Calculated properties

## wurtzite zinc oxide (P6_3mc, hexagonal), Pd_Zn defect, lowest-energy configuration for each charge state
DFT (r2SCAN) results
remark: not checked against measurements
relaxation volume (charge +1, Fermi level at the valence band top): 7.1 Å³
relaxation volume (charge +1, Fermi level at the conduction band bottom): 8.7 Å³
slope of the formation energy with tensile biaxial strain in the (001) plane (charge +1, Fermi level at the valence band top): -82 meV/%
slope of the formation energy with tensile strain under uniaxial stress along [100] (charge +1, Fermi level at the valence band top): -21 meV/%

## 4H-silicon carbide, Sc_Si-Si_C pair, 4H polytype, charge 0, spin 1/2, on the quasi-cubic site of C and the quasi-cubic site of Si, about C3v symmetry, nucleus: Si with 4 C at 1.88 to 1.96 Å, 6.77 Å from the atom with the most spin
r2SCAN on HSE06 geometries results
remark: the isotropic part lacks core polarization
isotropic ²⁹Si hyperfine coupling a: -12.3 MHz
axial ²⁹Si hyperfine coupling b (A∥ = a + 2b): -1.43 MHz

## non-crystalline In–Ga–Zn oxide with [In]:[Ga]:[Zn] = 1:1:4, O atom (bonded to 1 In, 1 Ga and 1 Zn; to 1 In, 2 Ga and 1 Zn without the defect; 2.76 Å from the defect) at an O vacancy (charge +2; the missing O was bonded to 1 In and 2 Zn; nearest metals Zn at 1.9 Å, Zn at 2.2 Å, Zn at 2.6 Å, In at 3.0 Å and In at 3.4 Å)
DFT (r2SCAN) results
remark: such values missed their lab check; a learned potential made the glass
quadrupole coupling C_Q of ¹⁷O: 4.79 MHz
field-gradient asymmetry η: 0.25

## reaction AlH2(N(CH3)2)* → AlH2* + N(CH3)2* on Al/Cu-terminated θ-CuAl2(101)
RPBE//rev-vdW-DF2 results
remark: this method puts whole depositions too far uphill
reaction energy (each species adsorbed separately): 0.29 eV

## HI(ads) → H(ads) + I(ads) on TaSi2(10-12) (Si termination) with 7.9 Si nm⁻² preadsorbed, slab cell with a surface area of 1.53 nm²
harmonic transition-state theory on r2SCAN+rVV10//rev-vdW-DF2 results
remark: the same calculation in rev-vdW-DF2 missed its lab check on clean surfaces' barriers
log10 of the forward rate constant in s⁻¹ (200 °C): 11.2
log10 of the forward rate constant in s⁻¹ (300 °C): 11.3
log10 of the forward rate constant in s⁻¹ (400 °C): 11.4
log10 of the reaction probability per collision from the gas (300 °C): -0.4

## Zn-Ge co-doped h-BN-like AlN (8.33% Zn, 8.33% Ge of cation sites), constrained to be planar, fully relaxed Al40Zn4Ge4N48 supercell, one special quasi-random structure
r2SCAN+rVV10 results
effective coordination number of Al: 4.5
mean bond length of Al: 1.942 Å
effective coordination number of Zn: 4.5
mean bond length of Zn: 2.050 Å
effective coordination number of Ge: 4.6
mean bond length of Ge: 1.924 Å

## hafnon (hafnium silicate), Fe_Hf defect, net spin moment: 7 μB for charge +1, 6 μB for charge 0, metastable defect configuration for charge +1
DD-r2SCAN results
remark: the spin is unsure; such values missed their lab check
vertical emission energy if radiative (electron capture at charge +1): 6.11 eV
vertical photoionization energy (hole release from charge +1): 2.48 eV

## surface step Ir(acac)(CO)2* → Ir(CO)2* + acac* on the iridium (111) surface predosed with 7.4 O per nm², 1.61 nm² cell, acac: acetylacetonate
RPBE//rev-vdW-DF2 results
remark: the barrier may be far too high, as the path may not begin at the reactant's lowest pose; DFT didn't follow the whole path
energy of the transition state relative to the gas-phase reactant: 2.32 eV
energy of the transition state less that on the clean surface, both relative to the gas: 1.82 eV

## hexagonal palladium silicide (Pd2Si) (P-62m, hexagonal), Sb diffusing by the vacancy mechanism, substitutional on the Pd site, paired with V_Pd
optB86b-vdW on r2SCAN geometries results
remark: not checked against measurements; the whole cell distorts, so it may depend on the cell's size; an upper bound; activation energies built on it missed their lab check
migration barrier (within the (001) plane): 1.24 eV
upper bound on the migration barrier (in all three dimensions): 2.36 eV
top of the highest hop in which the guest moves (above the lowest guest-vacancy pair): 1.17 eV

## non-crystalline In–Ga–Zn oxide with [In]:[Ga]:[Zn] = 2:3:1, O atom (bonded to 2 In and 1 Ga; to 3 In and 1 Ga without the defect; 2.98 Å from the defect) at an O vacancy holding one H (charge -1; as H on metal; the missing O was bonded to 3 In and 1 Ga; nearest metals Ga at 2.0 Å, In at 2.3 Å, In at 2.3 Å, In at 2.4 Å and Ga at 2.8 Å)
DFT (r2SCAN) results
remark: not checked against measurements; a learned potential made the glass; it may ionize in a larger cell; metals trap two of the electrons, and in HSE06 such forms are almost never as stable as charge +1; includes a lasting rearrangement of the glass; without the cell's charged background, about 0.2 eV higher per unit of positive charge; with the core hole its sign may differ
initial-state O 1s binding-energy shift (relative to its element's mean in the defect-free film): -0.28 eV
initial-state O 1s binding-energy shift (relative to the same atom without the defect): -0.21 eV

## CuCl2 (bulk) (C2/m), etch reaction CuCl2(s) + Htfac(g) → CuCl(tfac)(g) + HCl(g) (tfac = trifluoroacetylacetonate)
RPBE//r2SCAN+rVV10 results
remark: only r2SCAN+rVV10 has a lab check's verdict
overall reaction energy per atom removed: 0.49 eV

## Hf in place of one Ta atom 3.7 Å below the N-terminated ε-TaN(10-11) surface
BEEF-vdW on rescaled rev-vdW-DF2 geometries results
remark: the same calculation in rev-vdW-DF2 missed its lab check on pure metals
substitution energy (Hf taken from solid Hf, Ta returned to solid Ta): -1.26 eV